The (Hf<sub>Y</sub> + Ge<sub>Y</sub>) complex in C-type yttrium(III) oxide (charge -1, spin 1/2, on the Y site with 6 O at a mean 2.28 Å and the Y site with 6 O at a mean 2.28 Å, about C1 symmetry, nucleus: O with 3 Y at 2.18 to 2.24 Å, 2.95 Å from the atom with the most spin) was studied in HSE, where its principal ¹⁷O hyperfine value (smallest in size) equals -6.95 MHz, its principal ¹⁷O hyperfine value (middle in size) equals -7.28 MHz, its principal ¹⁷O hyperfine value (largest in size) equals -15.3 MHz and its core-polarization part of the isotropic ¹⁷O hyperfine coupling equals 1.89 MHz.
Within HSE, the (Zr<sub>Si</sub> + Zr<sub>Si</sub>) complex in α-quartz silicon dioxide (charge -1, spin 1/2, about C1 symmetry, nucleus: O with 2 Zr at 1.93 to 1.98 Å, 1.98 Å from the atom with the most spin) (remark: a lower, rearranged state exists) is found to have a principal ¹⁷O hyperfine value (smallest in size) of 8.66 MHz, a principal ¹⁷O hyperfine value (middle in size) of 9.80 MHz, a principal ¹⁷O hyperfine value (largest in size) of -20.3 MHz and a core-polarization part of the isotropic ¹⁷O hyperfine coupling of 4.70 MHz.
Within HSE, the (v<sub>O</sub> + La<sub>Zr</sub>) complex in zircon (ZrSiO<sub>4</sub>) (charge -2, spin 1/2, about Cs symmetry, nucleus: O with 1 Si at 1.60 Å, 1 Zr at 2.15 Å and 1 La at 2.39 Å, 2.15 Å from the atom with the most spin) is found to have a principal ¹⁷O hyperfine value (smallest in size) of 3.35 MHz, a principal ¹⁷O hyperfine value (middle in size) of 8.47 MHz, a principal ¹⁷O hyperfine value (largest in size) of 8.50 MHz and a core-polarization part of the isotropic ¹⁷O hyperfine coupling of -0.15 MHz.
A Co<sub>Ti</sub> center in anatase titania (charge 0, spin 1/2, about C2v symmetry, nucleus: O with 1 Co at 1.77 Å and 2 Ti at 2.00 Å, 1.77 Å from the atom with the most spin) was studied in HSE (remark: a lower, rearranged state exists), where its principal ¹⁷O hyperfine value (smallest in size) equals 9.62 MHz, its principal ¹⁷O hyperfine value (middle in size) equals 20.4 MHz, its principal ¹⁷O hyperfine value (largest in size) equals -69.3 MHz and its core-polarization part of the isotropic ¹⁷O hyperfine coupling equals 18.6 MHz.
A Ru<sub>Zr</sub> center in monoclinic zirconium oxide [P2<sub>1</sub>/c] (charge -1, spin 1/2, about C1 symmetry, nucleus: O with 3 Zr at 2.09 to 2.15 Å, 2.72 Å from the atom with the most spin) was studied in HSE, where its principal ¹⁷O hyperfine value (smallest in size) equals -16.7 MHz, its principal ¹⁷O hyperfine value (middle in size) equals -16.8 MHz, its principal ¹⁷O hyperfine value (largest in size) equals -33.9 MHz and its core-polarization part of the isotropic ¹⁷O hyperfine coupling equals 4.28 MHz.
Within HSE, a Sb<sub>La</sub> center in hexagonal lanthanum(III) oxide (charge +1, spin 1/2, about C3v symmetry, nucleus: O with 4 La at 2.35 to 2.48 Å, 3.99 Å from the atom with the most spin) (remark: this charge is never the stable one) is found to have a principal ¹⁷O hyperfine value (smallest in size) of -0.53 MHz, a principal ¹⁷O hyperfine value (middle in size) of -0.53 MHz, a principal ¹⁷O hyperfine value (largest in size) of -4.12 MHz and a core-polarization part of the isotropic ¹⁷O hyperfine coupling of 0.90 MHz.
Within HSE, the (Sr<sub>Hf</sub> + Sr<sub>Hf</sub>) complex in ferroelectric orthorhombic hafnium dioxide (charge -1, spin 1/2, about C1 symmetry, nucleus: O with 1 O at 2.06 Å, 2 Hf at 2.09 to 2.10 Å and 1 Sr at 2.33 Å, with the most spin) (remark: the electron may be partly the host's own) is found to have a principal ¹⁷O hyperfine value (smallest in size) of 39.7 MHz, a principal ¹⁷O hyperfine value (middle in size) of 40.8 MHz, a principal ¹⁷O hyperfine value (largest in size) of -254 MHz and a core-polarization part of the isotropic ¹⁷O hyperfine coupling of 84.1 MHz.
The (Ga<sub>Zn</sub> + Ag<sub>Zn</sub>) complex in zinc(II) oxide (ZnO) (charge +1, spin 1/2, about C1 symmetry, nucleus: O with 3 Zn at 1.93 to 1.99 Å and 1 Ag at 2.08 Å, 2.08 Å from the atom with the most spin) was studied in HSE, where its principal ¹⁷O hyperfine value (smallest in size) equals 2.31 MHz, its principal ¹⁷O hyperfine value (middle in size) equals 2.50 MHz, its principal ¹⁷O hyperfine value (largest in size) equals -69.1 MHz and its core-polarization part of the isotropic ¹⁷O hyperfine coupling equals 20.3 MHz.
The (Sr<sub>Hf</sub> + N<sub>O</sub>) complex in HZO (HfZrO<sub>4</sub>) [Pc] (polar orthorhombic phase, Hf and Zr in alternate (001) planes, charge +2, spin 1/2, on the O site with 2 Hf and 1 Zr at a mean 2.11 Å, about C1 symmetry, nucleus: O with 2 Zr at 2.03 to 2.17 Å and 1 Hf at 2.14 Å, 2.59 Å from the atom with the most spin) was studied in HSE, where its principal ¹⁷O hyperfine value (smallest in size) equals 0.00 MHz, its principal ¹⁷O hyperfine value (middle in size) equals 0.36 MHz, its principal ¹⁷O hyperfine value (largest in size) equals -5.18 MHz and its core-polarization part of the isotropic ¹⁷O hyperfine coupling equals 1.00 MHz.
Within HSE, the (v<sub>O</sub> + B<sub>Mg</sub>) complex in magnesia (MgO) (charge +2, spin 1/2, about Cs symmetry, nucleus: O with 6 Mg at 2.08 to 2.13 Å, 2.08 Å from the atom with the most spin, mean of 2 alike) is found to have a principal ¹⁷O hyperfine value (smallest in size) of -16.0 MHz, a principal ¹⁷O hyperfine value (middle in size) of -16.0 MHz, a principal ¹⁷O hyperfine value (largest in size) of -26.1 MHz and a core-polarization part of the isotropic ¹⁷O hyperfine coupling of 2.36 MHz.
The (v<sub>Al</sub> + N<sub>O</sub>) complex in θ-aluminium oxide (charge +3, spin 1/2, on the Al site with 4 O at a mean 1.77 Å and the O site with 3 Al at a mean 1.83 Å, about Cs symmetry, nucleus: O with 3 Al at 1.76 to 1.86 Å, 2.99 Å from the atom with the most spin, mean of 2 alike) was studied in HSE, where its principal ¹⁷O hyperfine value (smallest in size) equals -2.53 MHz, its principal ¹⁷O hyperfine value (middle in size) equals -2.58 MHz, its principal ¹⁷O hyperfine value (largest in size) equals -6.68 MHz and its core-polarization part of the isotropic ¹⁷O hyperfine coupling equals 0.86 MHz.
Mg on In's site next to Sn on In's site in bixbyite In2O3 [Ia-3] (charge +1, spin 1/2, on the In site with 6 O at a mean 2.18 Å and the In site with 6 O at a mean 2.19 Å, about C1 symmetry, nucleus: O with 1 Mg at 2.09 Å and 2 In at 2.29 Å, with the most spin) was studied in HSE, where its principal ¹⁷O hyperfine value (smallest in size) equals 64.2 MHz, its principal ¹⁷O hyperfine value (middle in size) equals 66.4 MHz, its principal ¹⁷O hyperfine value (largest in size) equals -276 MHz and its core-polarization part of the isotropic ¹⁷O hyperfine coupling equals 98.5 MHz.